Simulation summary

Compound & Symmetry & Case & Theory & Result \\
\hline
Bi$_{2}$GeO$_{5}$ & Cmc2$_{1}$, no. 36 & Ge 3d core level, reference: germanium, in space group 227 & r2SCAN & E$_{B}$ measured from E$_{VBM}$ 28.94 eV; binding energy shift ΔE$_{B}$ -0.42 eV; ΔBE (initial-state contribution) -1.31 eV; screening contribution to ΔE$_{B}$ 0.89 eV \\
SrAsF$_{5}$ & Pbcm, no. 57 & - & r2SCAN & Sr root mean square displacement (1D RMSD) at 0 K 0.043 Å; As root mean square displacement (1D RMSD) at 0 K 0.043 Å; F root mean square displacement (1D RMSD) at 0 K 0.072 Å \\
MgRu$_{2}$O$_{6}$ & P$\bar{3}$1m, no. 162 & at 600 K & r2SCAN & cubic anharmonic force as a percentage of the harmonic force at classical thermal displacements 25; 100 × τ$_{4ph}$⁻¹/τ$_{total}$⁻¹ for heat-carrying modes 9; wave-like tunneling share of κ$_{L}$ in percent 18 \\
Cu$_{2}$ZnO$_{4}$ & R3m, no. 160 & - & r2SCAN & Cu root mean square displacement (1D RMSD) at 0 K 0.037 Å; Zn root mean square displacement (1D RMSD) at 0 K 0.040 Å; O root mean square displacement (1D RMSD) at 0 K 0.054 Å \\